Computed values

1. reaction NiCp2(g) + 10 H2O2(g) → Ni(s) + 10 CO2(g) + 15 H2(g): r2SCAN+rVV10//rev-vdW-DF2 (remark: this method missed its lab check, putting depositions too far uphill) ΔEel for the reaction -27.12 eV, ΔG_rxn (200 °C, each gas at 1 bar) -37.53 eV, ΔG_rxn (300 °C, each gas at 1 bar) -39.12 eV, ΔG_rxn (400 °C, each gas at 1 bar) -40.74 eV